Computed values

formula & space group & case & theory & ΔE$_{f}$ [eV/atom] \\
\hline
In$_{3}$Mg$_{3}$Ge$_{2}$ & P6$_{3}$/mcm, hexagonal & - & DFT-r2SCAN & 0.00 \\
LuBO3 & C2/c & - & DFT-r2SCAN & -3.31 \\
monoclinic ruthenium tetraphosphide & - & - & DFT-r2SCAN & -0.51 \\
Pa2O5 & R-3m & - & DFT-HSE06 & -3.76 \\
ThH2S & Pmmn & - & DFT-r2SCAN & -1.27 \\
RbCs$_{2}$SbTe$_{3}$ & Pnma, orthorhombic & no spin & r2SCAN+rVV10 & -0.93 \\
SnIn$_{3}$O$_{6}$ & R3, rhombohedral & - & r2SCAN+rVV10 & -1.76 \\
Ti$_{3}$Pb$_{4}$GeO$_{12}$ & I4mm, tetragonal & - & DFT-r2SCAN & -2.29 \\